Q: What does r2SCAN+DMFT at 600 K with no U on the anions, paramagnetic, from the conductivity under 0.5 eV give for Sr3LaTi4N8 [P4mm, #99] (double counting: following, bands: r2scan, kelvin: 600, wavelength: 5000)?
A: The plasma energy from the DMFT conductivity integrated up to 0.5 eV is 2.67 eV.

Task: estimate the r2SCAN+DMFT at 600 K with no U on the anions, paramagnetic, from the conductivity under 0.5 eV result for Ca2CuNiN2 [P42/mnm] (double counting: following, bands: r2scan, kelvin: 600, wavelength: 5000).
Answer: plasma energy from the DMFT conductivity integrated up to 0.5 eV 2.87 eV

Task: estimate the r2SCAN+DMFT at 600 K with no U on the anions, paramagnetic, from the conductivity under 0.5 eV result for perovskite lutetium nickelate [Pnma, #62] (double counting: following, bands: r2scan, kelvin: 600, wavelength: 5000).
Answer: plasma energy from the DMFT conductivity integrated up to 0.5 eV 2.41 eV

Q: What does r2SCAN+DMFT at 600 K with a fixed double counting, paramagnetic, from the conductivity under 0.5 eV give for Cr2Al4SiB2 [Cmmm, #65] (double counting: fixed, kelvin: 600, wavelength: 633)?
A: The plasma energy from the DMFT conductivity integrated up to 0.5 eV is 6.93 eV.